Simulation summary

According to HSE, Ba4Pd5Rh3Cd4 in Cm (remark: doubtful: it includes the strain energy of another functional's geometry) has an energy of mixing from BaPd2Cd and BaRh2Cd in the Pmmn structure of 26.66 meV/atom.